Simulation summary

r2SCAN+rVV10 predicts that Hg2GeSiP4 (space group I-42m) has a shear modulus of 37 GPa and an elastic modulus of 96 GPa.